Within r2SCAN+rVV10, I4/mmm Gd2BiO2(103) on Fm-3m HfN(100) is found to have a work of separation of 1.67 J/m², a shortest distance across of 2.07 Å and a contact potential of 1.73 eV.

a vertical GaGeTe/SbI$_3$ heterostructure of monolayers was studied in r2SCAN+rVV10 with HSE06 band edges, where its electron barrier from the lower sheet into the upper equals 0.291 eV.

Within a dielectric-dependent hybrid + spin-orbit coupling, AgNbO3/SrTiO3 on SrTiO3(001) is found to have a hole barrier from the first layer into the second of 0.602 eV, a calculated first layer's gap of 2.18 eV and a calculated second layer's gap of 3.45 eV.

Within r2SCAN+rVV10, a film of cuprite Cu$_2$O (110) on cubic ZnGa$_2$O$_4$ (110) is found to have a work of separation of 1.32 J/m², a shortest distance across of 1.82 Å and an interface dipole of -0.288 eV.